Compound, Case, Theory, Remark, Energy of the segregated solute minus that of the solute on a substitutional site in bulk Mo [eV]
Ga solute atom at the Σ9 (114) symmetric tilt grain boundary about the [11̄0] axis in body-centred cubic Mo, "solute on the Mo site 3.6 Å away from the interface plane, boundary area of 0.84 nm² per solute atom", r²SCAN, this method missed its lab check, 0.08